DFT results

compound; space group; system; method; result
K4CuAlTe4; No. 23; -; r2SCAN+rVV10; enthalpy of formation -0.97 eV per atom
Al2Si3O8(OH)2·H2O; P1; no spin; r2SCAN+D4; calculated E_gap 5.91 eV
Sr2SnTe3; No. 31; -; r2SCAN+rVV10; magnetization M 0.00 μB per atom
LiVO3; No. 15; NSP calculation; DFT-r2SCAN; mean atomic volume 10.1 Å³ per atom